First-principles data

- ZrGeF₆ (space group Fm3̄m, no. 225): r2SCAN + spin-orbit coupling valence spin splitting 0.00 meV, valence spin splitting coefficient α 0.00 eV Å, conduction spin splitting 0.00 meV, conduction spin splitting coefficient α 0.00 eV Å